IGZO (P2/m), nearest-neighbor Mg_Zn–Oᵢ pair, Ga and Zn ordered in rows, charge -2, atom: Ga with 5 O at 1.87 to 1.99 Å, 1.9 Å from the defect
functional: PBEsol ΔSCF on r²SCAN geometries
remark: such values missed their lab check, which had only other elements
core-level Ga 2p binding-energy shift (relative to the perfect crystal): -0.96 eV